Simulation summary

Calculations on FeCoPdNi (Pmmm) (biaxial ε∥ = -1.5%, (100) plane) with PBEsol yield a density of states within about 0.2 eV of the Fermi energy of 0.760 states/eV per atom, a spin polarisation of the electronic states near the Fermi level of -59.69 %, a largest on-site spin moment of 2.843 Bohr magnetons, an E_strain of 4.896 meV atom⁻¹ and an average of the two in-plane principal stresses (tension taken as positive) of -4.360 GPa. With r2SCAN+D3(BJ), we obtain for a two-dimensional structure of CuZnAsBr a density of states within about 0.2 eV of the Fermi energy of 0.228 states/eV per atom. Calculations on hcp rhenium with PBEsol yield a density of states within about 0.2 eV of the Fermi energy of 0.848 states/eV per atom and a mean magnitude of the group velocity on the Fermi surface of 5.530 10⁵ m/s. With MS2, we obtain for Mn2Al2PbSn (P4mm) (in the unit cell of Mn2Al2PbGe) a density of states within about 0.2 eV of the Fermi energy of 0.310 states/eV per atom, a spin polarisation of the electronic states near the Fermi level of -56.63 % and a largest on-site spin moment of 1.795 Bohr magnetons. Calculations on ScNbPS2 (R3m) (-1.5% (0001) biaxial strain, out-of-plane dimension fixed) with PBE+D3(BJ) yield a density of states within about 0.2 eV of the Fermi energy of 0.418 states/eV per atom, an E_strain of 5.494 meV atom⁻¹ and an average of the two in-plane principal stresses (tension taken as positive) of -3.059 GPa. Calculations on PbGe (I-4m2) with PBE yield a density of states within about 0.2 eV of the Fermi energy of 0.474 states/eV per atom and a mean magnitude of the group velocity on the Fermi surface of 12.27 10⁵ m/s. With PBEsol, we obtain for MnPtNi2 (Pmm2) (biaxial ε∥ = +1%, (001) plane) a density of states within about 0.2 eV of the Fermi energy of 1.063 states/eV per atom, a mean magnitude of the group velocity on the Fermi surface of 2.415 10⁵ m/s, a spin polarisation of the electronic states near the Fermi level of -18.06 %, a largest on-site spin moment of 3.492 Bohr magnetons, an E_strain of 1.990 meV atom⁻¹ and an average of the two in-plane principal stresses (tension taken as positive) of 2.846 GPa. Calculations on Cu2SnAg (P-6m2) with PBE yield a density of states within about 0.2 eV of the Fermi energy of 0.440 states/eV per atom, a mean magnitude of the group velocity on the Fermi surface of 8.696 10⁵ m/s, a direction-averaged ωp of 7.821 eV, a Drude ħω_p (ab-plane component) of 7.882 eV, a Drude ħω_p (c-axis component) of 7.696 eV and a ρ0λ averaged over transport directions of 8.231 10⁻¹⁶ Ω m². With PBE, we obtain for ZrScInC (P-6m2) (-1% biaxial strain in the (10-10) plane) a density of states within about 0.2 eV of the Fermi energy of 0.603 states/eV per atom. Calculations on ordered Si0.5Ge0.5 (P63/mmc) with WC yield a density of states within about 0.2 eV of the Fermi energy of 0.373 states/eV per atom and a mean magnitude of the group velocity on the Fermi surface of 11.11 10⁵ m/s. With SCAN, we obtain for PtNiGeSi (P21) a density of states within about 0.2 eV of the Fermi energy of 0.396 states/eV per atom. Calculations on TiTaCo3Al3 (Pmm2) (external pressure of 6 GPa) with r2SCAN yield a density of states within about 0.2 eV of the Fermi energy of 0.799 states/eV per atom. Calculations on WNi (P4/mmm) (+1.6% biaxial strain in the (001) plane) with LDA yield a density of states within about 0.2 eV of the Fermi energy of 0.830 states/eV per atom, a mean magnitude of the group velocity on the Fermi surface of 4.344 10⁵ m/s and an average of the two in-plane principal stresses (tension taken as positive) of 7.927 GPa. Calculations on PtGeSeTe (R3m) with PBE yield a density of states within about 0.2 eV of the Fermi energy of 0.533 states/eV per atom and a mean magnitude of the group velocity on the Fermi surface of 8.706 10⁵ m/s. With rev-vdW-DF2, we obtain for CoAuGeSi (Pmn21) (biaxial ε∥ = -2.4%, (010) plane) a density of states within about 0.2 eV of the Fermi energy of 0.366 states/eV per atom. Calculations on Li2AuGe (F-43m) (at 1.5 GPa) with PBE yield a density of states within about 0.2 eV of the Fermi energy of 0.259 states/eV per atom, a mean magnitude of the group velocity on the Fermi surface of 9.726 10⁵ m/s, a direction-averaged ωp of 6.681 eV and a ρ0λ averaged over transport directions of 11.10 10⁻¹⁶ Ω m². Calculations on Ti6BSi2 (P-62m) (+1.6% biaxial strain in the (0001) plane) with PBE yield a density of states within about 0.2 eV of the Fermi energy of 0.646 states/eV per atom, an E_strain of 6.520 meV atom⁻¹ and an average of the two in-plane principal stresses (tension taken as positive) of 4.474 GPa. Calculations on H2CoO2 (P-3m1) (-1.5% biaxial strain in the (0001) plane, other dimensions held) with r2SCAN+rVV10 (remark: doubtful: the average over energy may be far from the value at the Fermi level itself, and can even change the other way) yield a density of states within about 0.2 eV of the Fermi energy of 0.970 states/eV per atom. Calculations on TaTiN2 (Imm2) with PW91 yield a density of states within about 0.2 eV of the Fermi energy of 0.681 states/eV per atom and a mean magnitude of the group velocity on the Fermi surface of 2.474 10⁵ m/s. Calculations on PtCu (Amm2) with r2SCAN yield a density of states within about 0.2 eV of the Fermi energy of 0.719 states/eV per atom and a mean magnitude of the group velocity on the Fermi surface of 5.032 10⁵ m/s. With LDA, we obtain for CuCo2GaO4 (C2/m) a density of states within about 0.2 eV of the Fermi energy of 0.308 states/eV per atom. With PBEsol, we obtain for Hf2Ni2Al (P4/mbm) (+1.6% (001) biaxial strain, out-of-plane dimension fixed) a density of states within about 0.2 eV of the Fermi energy of 0.635 states/eV per atom. Calculations on Heusler ScAg2In (in the unit cell of ScAg2Al) with PBE yield a density of states within about 0.2 eV of the Fermi energy of 0.371 states/eV per atom, a mean magnitude of the group velocity on the Fermi surface of 6.255 10⁵ m/s, a direction-averaged ωp of 4.671 eV and a ρ0λ averaged over transport directions of 14.53 10⁻¹⁶ Ω m². Calculations on Pd (palladium) with rev-vdW-DF2 yield a density of states within about 0.2 eV of the Fermi energy of 2.273 states/eV per atom, a mean magnitude of the group velocity on the Fermi surface of 2.879 10⁵ m/s, a modulus of rigidity (Hill average) of 49.38 GPa, a Hill-averaged Young's modulus of 135.9 GPa, a C11 of 219.3 GPa and a C12 of 164.0 GPa. When it is measured, the shear modulus is 43 GPa (polycrystal, coarse-grained, fully dense), the Young's modulus is 112 GPa (in tension), the C11 is 227.1 GPa (single crystal, 300 K) and the C12 is 176.1 GPa (fcc).